## (101) surface of α-cristobalite SiO2 with 4.9 Q³ silanols/nm², band of the antisymmetric C-H stretch of CH3 bonded to Si (4 modes per cell) at the reacting site after the step O-H* + SiMe3(NEt2) → O-SiMe2(NEt2)* + CH4, 1.6 nm² supercell
rev-vdW-DF2 results
remark: such values missed their lab check in r2SCAN+rVV10; the product may have lower forms
intensity-weighted band centre (harmonic): 3016 cm-1